rhombohedral Co$_3$TeO$_8$ [R$\bar{3}$m]; r²SCAN+U+rVV10; rms displacement along one axis at 298 K (Co) 0.069 Å; rms displacement along one axis at 298 K (Te) 0.070 Å; rms displacement along one axis at 298 K (O) 0.080 Å
CrTiSbO6 [P42nm]; r²SCAN+U; rms displacement along one axis at 298 K (Cr) 0.053 Å; rms displacement along one axis at 298 K (Ti) 0.059 Å; rms displacement along one axis at 298 K (Sb) 0.050 Å; rms displacement along one axis at 298 K (O) 0.069 Å
rhombohedral Cu$_3$ZnCr$_8$Se$_{16}$ [R3m]; r2SCAN; rms displacement along one axis at 298 K (Cu) 0.099 Å; rms displacement along one axis at 298 K (Zn) 0.098 Å; rms displacement along one axis at 298 K (Cr) 0.086 Å; rms displacement along one axis at 298 K (Se) 0.086 Å
monoclinic Mn$_5$C$_2$ [C2/c]; r2SCAN; rms displacement along one axis at 298 K (Mn) 0.069 Å; rms displacement along one axis at 298 K (C) 0.082 Å